## wurtzite GaN (space group No. 186), iron-beryllium pair (Fe_Ga–Be_Ga), charge -1, spin 5/2, about C1 symmetry, nucleus: Ga with 4 N at 1.94 to 1.96 Å, 3.21 Å from the atom with the most spin, mean of 2 alike
PBEsol on HSE06 geometries results
remark: the isotropic part lacks core polarization
A_iso(⁶⁹Ga): 9.58 MHz
b(⁶⁹Ga) (axial hf term, A∥ = a + 2b): 1.07 MHz